Formula & Symmetry & System & Functional & Result \\
\hline
MgCu6Zn & P4/mmm & -1.6% biaxial strain in the (110) plane & r2SCAN & strain normal to the (110) plane 1.270 % \\
tetragonal CuNi₃ & I4/mmm & - & PBE & volume 11.1 Å³ per atom \\
hexagonal CoN₄Sc₂Si & P6̄m2 & - & PBEsol & lattice constant a 3.240 Å; lattice constant c 9.910 Å; density 4.293 g/cm³; mean distance to the nearest neighbour 1.919 Å \\
monoclinic Nb₃Ni₄Si₄W & Pm & -1.6% biaxial strain in the (001) plane & PBEsol & longest distance from Nb to its first shell of neighbours 3.448 Å; strain normal to the (001) plane 1.585 % \\